DFT results

rhombohedral Mn2SSe (R-3m), neutral Se antisite on the Mn site, 28-atom supercell, referenced to the pure elements
functional: DFT (LDA)
remark: doubtful: it includes the strain energy of another functional's geometry
formation enthalpy: 1.8 eV

(100)-oriented tetragonal CsFe2SiAs surface (I4mm), 7.3 Å slab
functional: DFT (PBEsol)
mean NN distance: 2.545 Å
film thickness t from the outermost nuclear positions: 5.800 Å
min. internuclear distance: 2.261 Å

(010)-oriented monoclinic Ge2Sc2SeTe4 surface (Cm), 5.8 Å slab
functional: hybrid DFT (HSE06)
computed band gap: 2.1 eV

monoclinic Ni2GeSi (P2_1)
functional: PW91
density of states within about 0.2 eV of the Fermi energy: 0.395 states/eV per atom

(100)-oriented orthorhombic WVO4 surface (Cmmm), 9.9 Å slab
functional: DFT (r2SCAN)
remark: not the ground state
net magnetization: 0.3 μB per atom

(010)-oriented orthorhombic ScGaAlN3 surface (Imm2), 8.8 Å slab
functional: PET-OMat-S (machine-learned potential)
surface energy σ: 0.9 J m⁻²

monoclinic In4As3P (Cm)
functional: optB86b-vdW
remark: doubtful: it includes the strain energy of another functional's geometry
heat of formation: -0.2 eV/atom

monoclinic Be2AlGa3O8 (Pm)
functional: DFT (PBE)
heat of formation: -2.3 eV/atom